First-principles data

## non-crystalline Ga-Zn oxide of metal composition Ga:Zn = 1:5, Zn atom (bonded to 4 O; 3.85 Å from the defect) (the lower in shift of 2 such) at an O vacancy (charge 0; the missing O was bonded to 4 Zn; nearest metals Zn at 1.3 Å, Zn at 1.7 Å, Zn at 1.8 Å, Zn at 2.9 Å and Zn at 3.5 Å)
r²SCAN results
remark: not checked against measurements; a learned potential made the glass; with the core hole its sign may differ
initial-state Zn 1s binding-energy shift (relative to its element's mean in the defect-free film): -0.15 eV
initial-state Zn 1s binding-energy shift (relative to the same atom without the defect): 0.01 eV

## amorphous Ga-Zn oxide (Ga:Zn = 1:2), Zn atom (bonded to 3 O; to 4 O without the defect; 2.11 Å from the defect) at an O vacancy holding one H (charge -1; as H on metal; the missing O was bonded to 1 Ga and 3 Zn; nearest metals Zn at 1.3 Å, Ga at 1.7 Å, Zn at 2.0 Å, Zn at 2.1 Å and Zn at 3.2 Å)
r²SCAN results
remark: not checked against measurements; a learned potential made the glass; it may ionize in a larger cell; metals trap two of the electrons, and in HSE06 such forms are almost never as stable as charge +1; without the cell's charged background, about 0.2 eV higher per unit of positive charge; with the core hole its sign may differ
initial-state Zn 1s binding-energy shift (relative to its element's mean in the defect-free film): 0.81 eV
initial-state Zn 1s binding-energy shift (relative to the same atom without the defect): 0.55 eV

## amorphous In-Zn oxide (In:Zn = 1:5), Zn atom (neighbours O at 1.88, 1.89 and 1.89 Å; nearest metal Zn at 2.74 Å; 2.58 Å from the defect) at an O vacancy (charge +2; the missing O was bonded to 2 In and 2 Zn; nearest metals Zn at 2.0 Å, In at 2.4 Å, Zn at 2.6 Å, In at 2.9 Å and Zn at 3.3 Å)
r²SCAN results
remark: not checked against measurements; a learned potential made the glass; without the cell's charged background, about 0.2 eV higher per unit of positive charge; with the core hole its sign may differ
initial-state Zn 1s binding-energy shift (relative to its element's mean in the defect-free film): 0.80 eV
initial-state Zn 1s binding-energy shift (relative to the same atom without the defect): 0.96 eV

## amorphous In-Ga-Zn oxide (In:Ga:Zn = 1:3:6), Zn atom (bonded to 4 O; 2.86 Å from the defect) at an O vacancy (charge +2; the missing O was bonded to 4 Zn; nearest metals Zn at 2.1 Å, Zn at 2.6 Å, Zn at 2.8 Å, Zn at 2.9 Å and Ga at 3.5 Å)
r²SCAN results
remark: not checked against measurements; a learned potential made the glass; without the cell's charged background, about 0.2 eV higher per unit of positive charge; with the core hole its sign may differ
initial-state Zn 1s binding-energy shift (relative to its element's mean in the defect-free film): 0.28 eV
initial-state Zn 1s binding-energy shift (relative to the same atom without the defect): 0.49 eV